Mg4Y5Zn (P4/mmm) by LDA (remark: doubtful: it includes the strain energy of another functional's geometry) => formation energy -0.13 eV/atom
Mg4Hg6Te3S5Se2 (C2) by r²SCAN => formation energy -0.66 eV/atom
MnPt2Cu6 (C2/m) by SevenNet-0 (machine-learned potential) (remark: not the ground state) => formation energy -0.09 eV/atom
Ni5Si (P-62m) by r²SCAN => formation energy -0.24 eV/atom
BaPdNiZn (R3m) by SevenNet-0 (machine-learned potential) => formation energy -0.36 eV/atom
FePt3Ga (C2/c) by PBEsol => formation energy -0.36 eV/atom
CuAgCd4Ga2Se8 (Pm) by PET-OMAD-S+D3(BJ) (machine-learned potential) => formation energy -0.41 eV/atom
Ge2PtS2Te2 (C2/m), 2D sheet, 1 layer by rVV10 => formation energy -0.21 eV/atom